[mBEEF] Pd2AgSn (P4/mmm), neutral He interstitial, 32-atom cell, from the pure elements (remark: doubtful: it includes the strain energy of another functional's geometry): energy of formation = 2.75 eV
[DFT (PBEsol)] Hg1 Se2 Te3 Zn4 (Cm), neutral H interstitial defect (H_i), 30-atom host supercell, chemical potentials taken from the elemental phases: energy of formation = 1.26 eV
[DFT (PBEsol)] Cu3 Pt1 (Pm-3m), neutral Pt vacancy (V_Pt), supercell of 32 atoms, under copper-rich conditions: energy of formation = 1.51 eV
[DFT (PBEsol)] ScCo2In (P4/mmm), neutral Sc-on-In antisite, 32-atom cell, from the pure elements: energy of formation = -0.36 eV
[HSE06 hybrid DFT] Nb4AsP3 (Pmm2), neutral As vacancy (site 1 of 2), 32-atom cell, from the pure elements (remark: doubtful: it includes the strain energy of another functional's geometry): energy of formation = 4.24 eV
[DFT (PBEsol)] Pb2 Pd3 Se2 (R-3m), neutral Se vacancy (V_Se), 28-atom host supercell, chemical potentials taken from the elemental phases: energy of formation = 2.09 eV
[vdW-DF-cx] Ta6PtSn (Pm-3), neutral Pt vacancy, 32-atom cell, from the pure elements (remark: doubtful: it includes the strain energy of another functional's geometry): energy of formation = 5.57 eV
[DFT-LDA] Ni12 P5 (P-1), neutral Ni-on-P antisite defect (Ni_P) (10-fold site), supercell of 34 atoms, under phosphorus-rich conditions (remark: doubtful: it includes the strain energy of another functional's geometry): energy of formation = 3.43 eV